With r²SCAN with semicore states, we obtain for an O atom (bonded to 2 Ga and 1 Zn at 1.85 to 2.00 Å) (the lower in coupling of 2 such) in a-GaZnO (Ga:Zn = 5:1) (defect-free, quenched sample 7) (remark: such values missed their lab check; a learned potential made the glass) a ¹⁷O quadrupolar coupling constant C_Q of 5.16 MHz.
Calculations on an O atom (bonded to 1 In and 3 Ga; 2.41 Å from the defect) at interstitial H (charge -1; as a hydroxyl; nearest metals Ga at 2.5 Å, In at 2.7 Å, Ga at 2.7 Å, Ga at 2.9 Å and Ga at 2.9 Å) in a-InGaO (In:Ga = 1:5) with LAK on r²SCAN geometries (remark: such values missed their lab check; a learned potential made the glass; metals trap two of the electrons, and in HSE06 such forms are almost never as stable as charge +1; the sign means little, as η is near 1) yield a ¹⁷O quadrupolar coupling constant C_Q of 2.12 MHz.
Calculations on an O atom (bonded to 2 In and 2 Zn at 1.92 to 2.40 Å) in amorphous In-Zn oxide (In:Zn = 1:2) (defect-free, quenched sample 7) with LAK on r²SCAN geometries (remark: such values missed their lab check; a learned potential made the glass; the sign means little, as η is near 1) yield a ¹⁷O quadrupolar coupling constant C_Q of 2.67 MHz.
With LAK on r²SCAN geometries, we obtain for an O atom (bonded to 2 In and 2 Zn; 3.53 Å from the defect) at interstitial H (charge +1; as a hydroxyl; nearest metals In at 2.6 Å, In at 2.6 Å, In at 2.7 Å, Zn at 2.8 Å and Zn at 2.9 Å) in amorphous In-Zn oxide (In:Zn = 2:1) (remark: such values missed their lab check; a learned potential made the glass) a ¹⁷O quadrupolar coupling constant C_Q of -2.43 MHz.
Calculations on an O atom (bonded to 3 In; 2.82 Å from the defect) at interstitial H (charge -1; as a hydroxyl; nearest metals In at 2.5 Å, In at 2.6 Å, In at 2.8 Å, In at 2.8 Å and In at 3.0 Å) in In2O3 with an amorphous structure with HSE06 on r²SCAN geometries (remark: such values missed their lab check; a learned potential made the glass; it may ionize in a larger cell; metals trap two of the electrons, and in HSE06 such forms are almost never as stable as charge +1; includes a lasting rearrangement of the glass) yield a ¹⁷O quadrupolar coupling constant C_Q of 3.72 MHz.
With LAK on r²SCAN geometries, we obtain for an O atom (bonded to 1 Ga and 3 Zn; 3.27 Å from the defect) at an O vacancy holding one H (charge -1; as H on metal; the missing O was bonded to 2 Ga and 1 Zn; nearest metals Zn at 1.7 Å, Ga at 1.7 Å, Ga at 2.1 Å, Zn at 3.4 Å and Ga at 3.5 Å) in a-GaZnO (Ga:Zn = 1:1) (remark: such values missed their lab check; a learned potential made the glass; metals trap two of the electrons) a ¹⁷O quadrupolar coupling constant C_Q of -2.66 MHz.
Calculations on an O atom (bonded to 4 In; 3.53 Å from the defect) at an O vacancy holding one H (charge +1; as H on metal; the missing O was bonded to 4 In; nearest metals In at 2.1 Å, In at 2.2 Å, In at 2.3 Å, In at 2.8 Å and In at 3.8 Å) in amorphous In-Ga-Zn oxide (In:Ga:Zn = 4:1:1) with HSE06 on r²SCAN geometries (remark: such values missed their lab check; a learned potential made the glass) yield a ¹⁷O quadrupolar coupling constant C_Q of -3.21 MHz.
With LAK on r²SCAN geometries, we obtain for an O atom (neighbours Zn at 1.94 Å (which has 3 O), Ga at 1.95 Å (4 O), Zn at 2.02 Å (4 O), Zn at 2.14 Å (5 O); 3.47 Å from the defect) at an O vacancy (charge +2; the missing O was bonded to 1 Ga and 3 Zn; nearest metals Zn at 2.3 Å, Zn at 2.4 Å, Zn at 2.7 Å, Ga at 3.0 Å and Ga at 3.5 Å) in a-GaZnO (Ga:Zn = 1:2) (remark: such values missed their lab check; a learned potential made the glass) a ¹⁷O quadrupolar coupling constant C_Q of 3.19 MHz and an electric field gradient asymmetry parameter of 0.24.